Simulation summary

beta-Cu2HgI4 in I-42m, tetragonal; r2SCAN+rVV10; distance to the next valence band 0.00 eV
BaGa2I8 in C2/m; r2SCAN+rVV10; distance to the next valence band 0.00 eV
C8H24Br2N4 in P21/c, monoclinic; r2SCAN+rVV10; distance to the next valence band 0.00 eV
Ca2SeS in R-3m, rhombohedral; DFT (r2SCAN); distance to the next valence band 0.00 eV
TbHICl in R3m; r2SCAN+rVV10; distance to the next valence band 0.00 eV
TlIn3Br4 in Cmmm; r2SCAN+rVV10; distance to the next valence band 0.36 eV
BaPt2S3 in P41212, tetragonal; DFT (r2SCAN); distance to the next valence band 0.04 eV
C6H6F4N2O3 in P21; r2SCAN+rVV10; distance to the next valence band 0.00 eV
VO(PO4) in P21/c; DFT (r2SCAN); distance to the next valence band 0.00 eV
CsLiP2O6 in Fdd2, orthorhombic; DFT (r2SCAN); distance to the next valence band 0.00 eV
LiBi2TaS6 in R3, rhombohedral; DFT (r2SCAN); distance to the next valence band 0.33 eV
AgBeCl3 in P21/c, monoclinic; r2SCAN+rVV10; distance to the next valence band 0.00 eV